Simulation summary

We ran r2SCAN+rVV10 on non-centrosymmetric orthorhombic Pca21 ZrO2 co-substituted with N on 1.56% of the anion positions and H on 1.56% of the anion positions (stress-free, Zr32O62NH cell, lowest unconstrained path found for polarization reversal in 32 formula units) (remark: not checked against measurements; its saddle is one of uniform reversal) and found that its ferroelectric switching barrier is 37.9 meV per formula unit.

When Ca/Si co-substituted wurtzite Al0.67Sc0.33N with cation-site fractions of 8.33% Ca and 8.33% Si (stress-free, one quasi-random Al24Sc16Si4Ca4N48 cell, lowest unconstrained path found for polarization reversal in 48 formula units) is calculated with GGA-PBEsol (remark: not checked against measurements), the ferroelectric switching barrier is 55.9 meV per formula unit.

We ran r2SCAN+rVV10 on lanthanum-doped ZrO2 in the polar Pca2_1 phase, La on 6.25% of cation sites with compensating V_O on 1.56% of O sites ((111) film at -1% biaxial strain, one quasi-random Zr30La2O63 cell, uniform polarization reversal with oxygen crossing the cation planes, through Pbcm) (remark: not checked against measurements) and found that its ferroelectric switching barrier is 118.8 meV per formula unit, its energy offset of the reversed-polarization state from the starting state, without dopant migration is 7.6 meV per formula unit, its c-axis spontaneous polarization, half the polarization change on switching is 64.2 μC/cm² and its OOP spontaneous polarization is 37.8 μC/cm².

We ran r²SCAN on Ca/Hf co-substituted wurtzite AlN with cation-site fractions of 16.7% Ca and 16.7% Hf ((0001) film at +3% biaxial strain, one quasi-random Al32Ca8Hf8N48 cell, uniform polarization reversal through the layered hexagonal structure) (remark: not checked against measurements) and found that its ferroelectric switching barrier is 160.6 meV per formula unit, its energy offset of the reversed-polarization state from the starting state, without dopant migration is -16.0 meV per formula unit and its c-axis spontaneous polarization, half the polarization change on switching is 95.5 μC/cm².

We ran r²SCAN on polar orthorhombic (Pca21) Hf0.5Zr0.5O2 with Tm on 12.5% of the cation sites and compensating vacancies on 3.12% of the O sites (stress-free, one quasi-random Hf14Zr14Tm4O62 cell, uniform polarization reversal with oxygen crossing the cation planes, through Pbcm) (remark: not checked against measurements) and found that its ferroelectric switching barrier is 176.8 meV per formula unit, its energy offset of the reversed-polarization state from the starting state, without dopant migration is 19.9 meV per formula unit and its c-axis spontaneous polarization, half the polarization change on switching is 70.8 μC/cm².

We ran r²SCAN on Pca2₁ ZrO2 with 12.5% Gd on cation sites and 6.25% F on anion sites (stress-free, one quasi-random Zr28Gd4O60F4 cell, uniform polarization reversal with oxygen crossing the cation planes, through Pbcm) (remark: not checked against measurements) and found that its ferroelectric switching barrier is 133.9 meV per formula unit, its energy offset of the reversed-polarization state from the starting state, without dopant migration is 4.5 meV per formula unit and its c-axis spontaneous polarization, half the polarization change on switching is 64.3 μC/cm².

When Sr/Ge co-substituted wurtzite GaN with cation-site fractions of 4.17% Sr and 4.17% Ge (stress-free, one quasi-random Ga44Sr2Ge2N48 cell, uniform polarization reversal through the layered hexagonal structure) is calculated with HSE06 on r2SCAN+rVV10 geometries (remark: not checked against measurements), the ferroelectric switching barrier is 482.6 meV per formula unit.

We ran LDA on polar orthorhombic (Pca21) HfO2 with Ba on 6.25% of the cation sites and compensating vacancies on 3.12% of the O sites ((111) film at -2% biaxial strain, one quasi-random Hf30Ba2O62 cell, uniform polarization reversal with oxygen crossing the cation planes, through Pbcm) (remark: not checked against measurements) and found that its ferroelectric switching barrier is 119.4 meV per formula unit, its energy offset of the reversed-polarization state from the starting state, without dopant migration is -5.5 meV per formula unit and its c-axis spontaneous polarization, half the polarization change on switching is 58.3 μC/cm².

When Hf0.5Zr0.5O2 in space group Pca2₁ (No. 29) ((011) film at +2% biaxial strain, one quasi-random Hf16Zr16O64 cell, uniform polarization reversal with the polar and spacer layers swapping roles) is calculated with r2SCAN+rVV10 (remark: not checked against measurements), the ferroelectric switching barrier is 62.6 meV per formula unit, the c-axis spontaneous polarization, half the polarization change on switching is 48.3 μC/cm² and the OOP spontaneous polarization is 33.5 μC/cm².

We ran r2SCAN+rVV10 on cation-codoped polar orthorhombic HfO2 containing Y (6.25% of cation sites) and Nb (6.25% of cation sites) ((001) film at -2% biaxial strain, one quasi-random Hf28Y2Nb2O64 cell, uniform polarization reversal with the polar and spacer layers swapping roles) (remark: not checked against measurements) and found that its ferroelectric switching barrier is 73.9 meV per formula unit, its energy offset of the reversed-polarization state from the starting state, without dopant migration is -1.4 meV per formula unit and its c-axis spontaneous polarization, half the polarization change on switching is 60.2 μC/cm².

When polar orthorhombic (Pca21) ZrO2 with Mg on 3.12% of the cation sites and Ta on 6.25% of the cation sites (stress-free, one quasi-random Zr29Ta2MgO64 cell, uniform polarization reversal with oxygen crossing the cation planes, through Pbcm) is calculated with r²SCAN (remark: not checked against measurements), the ferroelectric switching barrier is 140.7 meV per formula unit, the energy offset of the reversed-polarization state from the starting state, without dopant migration is -1.3 meV per formula unit and the c-axis spontaneous polarization, half the polarization change on switching is 69.0 μC/cm².

We ran r2SCAN+rVV10 on cation-codoped polar orthorhombic Hf0.5Zr0.5O2 containing Y (9.38% of cation sites) and V (9.38% of cation sites) (stress-free, one quasi-random Hf13Zr13Y3V3O64 cell, uniform polarization reversal through the tetragonal structure) (remark: not checked against measurements; the polar phase is strongly distorted) and found that its ferroelectric switching barrier is 30.2 meV per formula unit, its energy offset of the reversed-polarization state from the starting state, without dopant migration is 9.4 meV per formula unit and its c-axis spontaneous polarization, half the polarization change on switching is 36.8 μC/cm².

We ran HSE06 on r2SCAN+rVV10 geometries on wz-Zn0.67Mg0.33O alloyed with Se at an anion fraction of 8.33% (stress-free, one quasi-random Zn32Mg16O44Se4 cell, uniform polarization reversal through the layered hexagonal structure) (remark: not checked against measurements) and found that its ferroelectric switching barrier is 125.6 meV per formula unit.

We ran HSE06 on r2SCAN+rVV10 geometries on wurtzite GaN alloyed with Dy at 4.17% of the cation sites (stress-free, one quasi-random Ga46Dy2N48 cell, lowest unconstrained path found for polarization reversal in 48 formula units) (remark: not checked against measurements) and found that its ferroelectric switching barrier is 101.8 meV per formula unit.

We ran HSE06 on r2SCAN+rVV10 geometries on polar orthorhombic (Pca21) HfO2 with Y on 6.25% of the cation sites and compensating vacancies on 1.56% of the O sites ((111) film at -3% biaxial strain, one quasi-random Hf30Y2O63 cell, uniform polarization reversal through the tetragonal structure) (remark: not checked against measurements) and found that its ferroelectric switching barrier is 29.2 meV per formula unit.

When wurtzite GaN with Li on 8.33% of the cation sites and Hf on 16.7% of the cation sites (stress-free, one quasi-random Ga36Hf8Li4N48 cell, uniform polarization reversal through the layered hexagonal structure) is calculated with r²SCAN (remark: not checked against measurements), the ferroelectric switching barrier is 272.7 meV per formula unit, the energy offset of the reversed-polarization state from the starting state, without dopant migration is 2.5 meV per formula unit and the c-axis spontaneous polarization, half the polarization change on switching is 123.6 μC/cm².

We ran r2SCAN+rVV10 on wz-Al0.67Sc0.33N alloyed with P at an anion fraction of 2.08% (stress-free, one quasi-random Al32Sc16PN47 cell, lowest unconstrained path found for polarization reversal in 48 formula units) (remark: not checked against measurements) and found that its ferroelectric switching barrier is 57.8 meV per formula unit.

We ran LDA on wurtzite GaN alloyed with Fe at 8.33% of the cation sites (stress-free, one quasi-random Ga44Fe4N48 cell, uniform polarization reversal through the layered hexagonal structure) (remark: not checked against measurements; an electronic state is unsure) and found that its ferroelectric switching barrier is 439.5 meV per formula unit and its energy offset of the reversed-polarization state from the starting state, without dopant migration is 0.0 meV per formula unit.

We ran r²SCAN on polar orthorhombic Hf0.75Zr0.25O2 (space group 29) with a cation-site Ti fraction of 6.25% (stress-free, one quasi-random Hf23Zr7Ti2O64 cell, lowest unconstrained path found for polarization reversal in 32 formula units) (remark: not checked against measurements) and found that its ferroelectric switching barrier is 61.3 meV per formula unit.

We ran r2SCAN+rVV10 on cation-codoped polar orthorhombic ZrO2 containing Sr (3.12% of cation sites) and W (3.12% of cation sites) (stress-free, one quasi-random Zr30SrWO64 cell, lowest unconstrained path found for polarization reversal in 32 formula units) (remark: not checked against measurements) and found that its ferroelectric switching barrier is 16.6 meV per formula unit.

We ran HSE06 on r2SCAN+rVV10 geometries on Mg/Si co-substituted wurtzite AlN with cation-site fractions of 8.33% Mg and 8.33% Si ((0001) film at 0% biaxial strain, one quasi-random Al40Mg4Si4N48 cell, uniform polarization reversal through the layered hexagonal structure) (remark: not checked against measurements) and found that its ferroelectric switching barrier is 417.6 meV per formula unit.

We ran r²SCAN on magnesium-doped ZrO2 in the polar Pca2_1 phase, Mg on 6.25% of cation sites with compensating V_O on 3.12% of O sites ((001) film at +2% biaxial strain, one quasi-random Zr30Mg2O62 cell, uniform polarization reversal through the tetragonal structure) (remark: not checked against measurements; the tetragonal structure is distorted) and found that its ferroelectric switching barrier is 12.8 meV per formula unit, its energy offset of the reversed-polarization state from the starting state, without dopant migration is 2.5 meV per formula unit and its c-axis spontaneous polarization, half the polarization change on switching is 34.9 μC/cm².

We ran GGA-PBEsol on Ca/Si co-substituted wurtzite Al0.75Sc0.25N with cation-site fractions of 4.17% Ca and 4.17% Si (stress-free, one quasi-random Al32Sc12Si2Ca2N48 cell, uniform polarization reversal through the layered hexagonal structure) (remark: not checked against measurements) and found that its ferroelectric switching barrier is 102.7 meV per formula unit, its energy offset of the reversed-polarization state from the starting state, without dopant migration is 15.0 meV per formula unit and its c-axis spontaneous polarization, half the polarization change on switching is 113.8 μC/cm².

We ran LDA on Be/Ti co-substituted wurtzite GaN with cation-site fractions of 12.5% Be and 12.5% Ti (stress-free, one quasi-random Ga36Be6Ti6N48 cell, lowest unconstrained path found for polarization reversal in 48 formula units) (remark: not checked against measurements) and found that its ferroelectric switching barrier is 92.4 meV per formula unit.

We ran LDA on polar orthorhombic Hf0.5Zr0.5O2 (space group 29) with a cation-site Ti fraction of 12.5% ((111) film at +2% biaxial strain, one quasi-random Hf14Zr14Ti4O64 cell, lowest unconstrained path found for polarization reversal in 32 formula units) (remark: not checked against measurements) and found that its ferroelectric switching barrier is 27.9 meV per formula unit.

We ran HSE06 on r2SCAN+rVV10 geometries on wurtzite BeO alloyed with Zn at 16.7% of the cation sites (stress-free, one quasi-random Be40Zn8O48 cell, uniform polarization reversal through the layered hexagonal structure) (remark: not checked against measurements) and found that its ferroelectric switching barrier is 235.0 meV per formula unit.

We ran r2SCAN+rVV10 on Pca2₁ ZrO2 with 6.25% Ta on cation sites and 3.12% N on anion sites (stress-free, one quasi-random Zr30Ta2O62N2 cell, lowest unconstrained path found for polarization reversal in 32 formula units) (remark: not checked against measurements) and found that its ferroelectric switching barrier is 41.9 meV per formula unit.

We ran r2SCAN+rVV10 on cation-codoped polar orthorhombic Hf0.5Zr0.5O2 containing Y (6.25% of cation sites) and Ta (6.25% of cation sites) ((001) film at -2% biaxial strain, one quasi-random Hf14Zr14Y2Ta2O64 cell, uniform polarization reversal with the polar and spacer layers swapping roles) (remark: not checked against measurements) and found that its ferroelectric switching barrier is 56.6 meV per formula unit, its energy offset of the reversed-polarization state from the starting state, without dopant migration is -2.4 meV per formula unit and its c-axis spontaneous polarization, half the polarization change on switching is 59.6 μC/cm².

When wurtzite Al0.75Sc0.25N with Mg on 2.08% of the cation sites and Hf on 2.08% of the cation sites (stress-free, one quasi-random Al34Sc12HfMgN48 cell, lowest unconstrained path found for polarization reversal in 48 formula units) is calculated with r2SCAN+rVV10 (remark: not checked against measurements), the ferroelectric switching barrier is 70.1 meV per formula unit.

We ran r²SCAN on strontium-doped HfO2 in the polar Pca2_1 phase, Sr on 6.25% of cation sites with compensating V_O on 3.12% of O sites ((111) film at 0% biaxial strain, one quasi-random Hf30Sr2O62 cell, uniform polarization reversal through the tetragonal structure) (remark: not checked against measurements; the tetragonal structure is distorted) and found that its ferroelectric switching barrier is 72.6 meV per formula unit, its energy offset of the reversed-polarization state from the starting state, without dopant migration is 69.9 meV per formula unit and its c-axis spontaneous polarization, half the polarization change on switching is 40.1 μC/cm².

We ran r2SCAN+rVV10 on oxygen-deficient, aluminum-doped ZrO2 in the polar Pca21 structure (compensating vacancies on 1.56% of O sites, dopants on 6.25% of cation sites and filling adjacent cation layers one by one along the c axis) (stress-free, Zr30Al2O63 cell, uniform polarization reversal with the polar and spacer layers swapping roles) (remark: not checked against measurements) and found that its ferroelectric switching barrier is 33.1 meV per formula unit, its energy offset of the reversed-polarization state from the starting state, without dopant migration is 25.7 meV per formula unit and its c-axis spontaneous polarization, half the polarization change on switching is 43.1 μC/cm².

When wurtzite AlN with Ca on 16.7% of the cation sites and Zr on 16.7% of the cation sites ((0001) film at -2% biaxial strain, one quasi-random Al32Ca8Zr8N48 cell, lowest unconstrained path found for polarization reversal in 48 formula units) is calculated with HSE06 on r2SCAN+rVV10 geometries (remark: not checked against measurements), the ferroelectric switching barrier is 34.4 meV per formula unit.